DFT results

interstitial H in amorphous In-Mg-Zn oxide (In:Mg:Zn = 3:1:2), charge -1, with H bonded to Zn at 1.64 Å, Mg at 1.92 Å, and 2.55 Å from the nearest O by r2SCAN (remark: a learned potential made the glass; this method's wavenumbers just missed their lab check) → highest harmonic vibrational frequency of H 1623 cm⁻¹, Bader charge on H -0.56 e
hydrogen interstitial (H_i) in a-In-Ga-Mg-O with In:Ga:Mg = 1:1:1, charge state -1, H bonded to two In atoms (1.86 and 2.29 Å), closest O 2.43 Å away from H by r2SCAN (remark: a learned potential made the glass; this method's wavenumbers just missed their lab check) → highest harmonic vibrational frequency of H 1395 cm⁻¹, Bader charge on H -0.49 e